First-principles data

1. TaVSi4 [P4/nmm], 2 + 2 superlattice: DFT-r2SCAN ρ_calc 7.018 g/cc, average nearest-neighbor distance 2.565 Å, unit-cell parameter a 3.199 Å, cell length c 15.92 Å, average bond length from V to its 10 closest atoms 2.581 Å, average bond length from Ta to its 10 closest atoms 2.682 Å
2. MoWSiGe3 [Amm2], 1 + 1 superlattice: DFT-r2SCAN ρ_calc 9.949 g/cc, average nearest-neighbor distance 2.639 Å, unit-cell parameter a 4.660 Å, cell length b 4.657 Å, cell length c 8.088 Å, average bond length from W to its 10 closest atoms 2.688 Å
3. rhombohedral MoNbS4 [R-3m], superlattice, 1/1 stacking: r²SCAN+D3(BJ) ρ_calc 4.661 g/cc, average nearest-neighbor distance 2.443 Å, unit-cell parameter a 3.288 Å, cell length c 36.19 Å, average bond length from Nb to its 6 closest atoms 2.458 Å, average bond length from Mo to its 6 closest atoms 2.427 Å
4. tetragonal Cu2KRbC4 [P-4m2], superlattice, 1/1 stacking: DFT-HSE06 ρ_calc 2.512 g/cc, average nearest-neighbor distance 1.897 Å, unit-cell parameter a 4.934 Å, cell length c 8.140 Å, average bond length from K to its 8 closest atoms 3.182 Å, average bond length from Rb to its 8 closest atoms 3.336 Å
5. orthorhombic Ni2VHfGe2 [Pmm2], superlattice, 2/2 stacking: DFT-r2SCAN ρ_calc 9.538 g/cc, average nearest-neighbor distance 2.455 Å, unit-cell parameter a 3.031 Å, cell length b 4.053 Å, cell length c 13.95 Å, average bond length from V to its 14 closest atoms 2.794 Å
6. Sr6SnSiO2 [P4/mmm], 1 + 1 superlattice: DFT-r2SCAN ρ_calc 4.433 g/cc, average nearest-neighbor distance 2.746 Å, unit-cell parameter a 5.091 Å, cell length c 10.18 Å, average bond length from Sn to its 12 closest atoms 3.626 Å, average bond length from Si to its 12 closest atoms 3.574 Å
7. LuScH2Br4 [P-6m2], 1 + 1 superlattice: r²SCAN+D3(BJ) ρ_calc 5.582 g/cc, average nearest-neighbor distance 2.464 Å, unit-cell parameter a 3.656 Å, cell length c 13.91 Å, average bond length from Lu to its 3 closest atoms 2.111 Å, average bond length from Sc to its 3 closest atoms 2.111 Å
8. tetragonal HgGeBiSb [P-4], superlattice, 2/2 stacking: DFT-r2SCAN ρ_calc 7.546 g/cc, average nearest-neighbor distance 2.743 Å, unit-cell parameter a 6.484 Å, cell length c 12.64 Å, average bond length from Sb to its 4 closest atoms 2.748 Å, average bond length from Bi to its 4 closest atoms 2.834 Å
9. ZrTiPd4 [Cmmm]: DFT-r2SCAN ρ_calc 9.612 g/cc, average nearest-neighbor distance 2.747 Å, unit-cell parameter a 4.752 Å, cell length b 8.662 Å, cell length c 4.741 Å, average bond length from Pd to its 10 closest atoms 2.806 Å
10. Zr2Pd4ZnGa [P-6m2], 2 + 2 superlattice: DFT-r2SCAN ρ_calc 9.057 g/cc, average nearest-neighbor distance 2.650 Å, unit-cell parameter a 4.290 Å, cell length c 17.10 Å, average bond length from Ga to its 6 closest atoms 2.586 Å, average bond length from Zn to its 6 closest atoms 2.588 Å
11. hexagonal InTlSb4 [P6/mmm], superlattice, 1/1 stacking: DFT-r2SCAN ρ_calc 7.580 g/cc, average nearest-neighbor distance 3.115 Å, unit-cell parameter a 5.485 Å, cell length c 6.778 Å, average bond length from Tl to its 14 closest atoms 3.650 Å, average bond length from In to its 14 closest atoms 3.484 Å
12. orthorhombic Co3PtZr2Si2Ge2 [Pmm2], superlattice, 1/1 stacking: DFT-r2SCAN ρ_calc 8.685 g/cc, average nearest-neighbor distance 2.393 Å, unit-cell parameter a 3.884 Å, cell length b 3.895 Å, cell length c 9.551 Å, average bond length from Si to its 4 closest atoms 2.290 Å